DFT results

Formula, Space group, Theory, Result
Y4AuSeS2, P2/m, r2SCAN, "electrons per atom (filled shells, S 3p) 4.7; band centre from the Fermi level (filled shells, S 3p) -5.19 eV"
KPtGe2, Cmcm, r2SCAN, "electrons per atom (filled shells, Ge 4p) 2.7; band centre from the Fermi level (filled shells, Ge 4p) -3.05 eV"
Cs2RbIrCl6, Fm-3m, r²SCAN+rVV10, "electrons per atom (filled shells, Cs 5p) 6.0; band centre from the valence band top (filled shells, Cs 5p) -7.54 eV; electrons per atom (filled shells, Rb 4p) 6.0; band centre from the valence band top (filled shells, Rb 4p) -10.18 eV; electrons per atom (filled shells, Ir 5d) 7.4; band centre from the valence band top (filled shells, Ir 5d) -2.08 eV"
Ti2FeIr2CuIn2, P-4m2, r2SCAN, "electrons per atom (filled shells, Ti 3d) 2.8; band centre from the Fermi level (filled shells, Ti 3d) -2.19 eV; electrons per atom (filled shells, Fe 3d) 6.8; band centre from the Fermi level (filled shells, Fe 3d) -2.30 eV; electrons per atom (filled shells, Ir 5d) 8.1; band centre from the Fermi level (filled shells, Ir 5d) -3.01 eV"